With r2SCAN+U, we obtain for orthorhombic ZnFeF4 (Cmmm) a largest local spin moment inside an integration sphere of 3.47 μ_B.
With r2SCAN+rVV10, we obtain for monoclinic CeS3 (P2_1/m) a formation energy relative to the convex hull of 0.0 meV per atom, an E_coh of 4.96 eV/atom and a volumetric mass density of 4.03 g cm⁻³.
With r2SCAN, we obtain for rhombohedral Ca2Pd6SiB (R-3m) a L* of 79, a CIELAB a* of -5, a b* of 4 and a C* (CIELAB color) of 6.
Calculations on tetragonal BaPdSn3 (I4mm) with r2SCAN yield a Ba 5p orbital occupancy per atom of 6.0, an occupied Ba 5p band center relative to the Fermi level of -13.91 eV, a Pd 4d orbital occupancy per atom of 9.4, an occupied Pd 4d band center relative to the Fermi level of -3.36 eV, a Sn 5s orbital occupancy per atom of 1.6 and an occupied Sn 5s band center relative to the Fermi level of -7.15 eV.
Calculations on Li2HgP4O12 (P21/c) with r2SCAN yield a formation energy relative to the convex hull of 0.0 meV per atom, an E_coh of 4.89 eV/atom, a volumetric mass density of 3.88 g cm⁻³ and a formation enthalpy with spin-orbit coupling of -2.191 eV/atom.
Calculations on Mg2PdAl3 (P63/mmc) with r2SCAN yield a magnesium electric field gradient (Vzz) of 0.16 ×10²¹ V/m², an asymmetry parameter of the electric field gradient at Mg of 0.00, a Mg quadrupolar coupling constant CQ (absolute value) of 0.757 MHz, a highest nuclear quadrupole resonance frequency of magnesium of 0.227 MHz, a palladium electric field gradient (Vzz) of -4.51 ×10²¹ V/m² and an asymmetry parameter of the electric field gradient at Pd of 0.00.
Calculations on Rb2CeAs2O6 (P-3m1) with r2SCAN yield an n-type DOS effective mass of 48 m_e, an effective density of states in the conduction band at 300 K of 8.3e+21 per cm³, an energy distance from the lowest conduction band to the next of 0.18 eV, an effective mass of a hole (m*h) of 2.6 m_e, a mh* (DOS) of 6.3 m_e and a valence band effective density of states Nv at 300 K of 4e+20 per cm³.
Calculations on monoclinic TlPuBr4 (C2/m) with r2SCAN+rVV10 yield an average Bader charge of Tl of 0.71 e, an average Bader charge of Pu of 1.91 e and an average Bader charge of Br of -0.66 e.
Calculations on tetragonal Sc5Ga2Si (I4/mcm) with r2SCAN yield an average QTAIM atomic volume of Sc of 13.6 Å^3, an average QTAIM atomic volume of Ga of 28.4 Å^3 and an average QTAIM atomic volume of Si of 35.5 Å^3.
With r2SCAN+U, we obtain for monoclinic NaMnGe2O6 (C2/c) an O 2p orbital occupancy per atom of 5.1 and an occupied O 2p band center relative to the valence band maximum of -3.50 eV.
With r2SCAN, we obtain for orthorhombic RuPd4Zn5 (Pmmm) a magnetic moment of 0.00 μB per atom.
Calculations on cubic Sr3Rh4Sn13 (Pm-3n) with r2SCAN yield a strontium electric field gradient (Vzz) of 4.44 ×10²¹ V/m², an asymmetry parameter of the electric field gradient at Sr of 0.00, a Sr quadrupolar coupling constant CQ (absolute value) of 32.7 MHz, a highest nuclear quadrupole resonance frequency of strontium of 5.46 MHz, a rhodium electric field gradient (Vzz) of 3.34 ×10²¹ V/m² and an asymmetry parameter of the electric field gradient at Rh of 0.00.
Calculations on cubic HfFe4Sb (F-43m) with r2SCAN with spin–orbit coupling yield an orbital moment of Hf for a-axis magnetisation of -0.046 μ_B, an orbital moment of Fe for a-axis magnetisation of 0.057 μ_B and an orbital moment of Sb for a-axis magnetisation of -0.007 μ_B.
With r2SCAN+rVV10, we obtain for orthorhombic FrRbTe2 (Pnma) a Rb 4p orbital occupancy per atom of 6.0, an occupied Rb 4p band center relative to the valence band maximum of -11.19 eV, a Te 5s orbital occupancy per atom of 1.8, an occupied Te 5s band center relative to the valence band maximum of -10.14 eV, a Te 5p orbital occupancy per atom of 4.8 and an occupied Te 5p band center relative to the valence band maximum of -1.44 eV.
With r2SCAN, we obtain for SrNp2S5 (P21/c) an average QTAIM atomic volume of Sr of 18.4 Å^3, an average QTAIM atomic volume of Np of 18.6 Å^3 and an average QTAIM atomic volume of S of 25.4 Å^3.
With r2SCAN+rVV10, we obtain for triclinic RbAg2HfBr8 (P-1) a Rb 4p orbital occupancy per atom of 6.0, an occupied Rb 4p band center relative to the Fermi level of -10.10 eV, an Ag 4d orbital occupancy per atom of 9.8, an occupied Ag 4d band center relative to the Fermi level of -2.96 eV, a Hf 5d orbital occupancy per atom of 2.5 and a Br 4p orbital occupancy per atom of 5.4.
Calculations on orthorhombic PdPt6Sb2 (Immm) with r2SCAN yield an unscreened plasma frequency of 4.46 eV, a Fermi-surface rms average of vF of 4.96 ×10⁵ m/s, a λ × ρ0 of 13.5 ×10⁻¹⁶ Ω m², a lowest plasma frequency ωp of 2.94 eV, a Drude plasma energy (maximum over directions) of 5.55 eV and a ρλ along the most favorable axis of 9.73 ×10⁻¹⁶ Ω m².
With r2SCAN, we obtain for triclinic RbCoNpN3 (P-1) an effective mass of electrons along the crystallographic a axis of 0.46 m_e, an effective electron mass at 3° to the [01−1] direction of 3.0 m_e and an effective electron mass at 5° to the [011] direction of 38 m_e.
With r2SCAN, we obtain for orthorhombic TaRhB2 (Pnma) a Fermi-level density of states g(EF) in the presence of SOC of 0.47 per eV per atom and a cohesive energy Ec including the spin-orbit interaction of 6.84 eV/atom.
With r2SCAN+rVV10, we obtain for triclinic C6H8N12Zn (P-1) an elastic constant C45 of 1.6 GPa, an elastic constant C46 of -0.3 GPa and an elastic constant C56 of 0.1 GPa.
With r2SCAN, we obtain for monoclinic BaMg6Zn3 (P2_1/m) a volume of 23.1 Å³ per atom.
With r2SCAN, we obtain for tetragonal Ti4NiZn5 (P4/mmm) a 400–700 nm absorption cross section per volume of a sphere in water in the small-particle limit of 16 μm²/μm³ and a 700–1350 nm absorption cross section per volume of a sphere in water in the small-particle limit of 6.4 μm²/μm³.
Calculations on trigonal CsNaFe2I8 (P-3) with r2SCAN+U+rVV10 yield a volume of 40.8 Å³ per atom.
With r2SCAN+rVV10, we obtain for triclinic C16H10BrFO (P-1) an effective mass of holes at an angle of 3° to [101] of 4.2 m_e, an effective mass of holes at an angle of 3° to [110] of 27 m_e and an effective mass of holes at an angle of 22° to [1−1−1] of 39 m_e.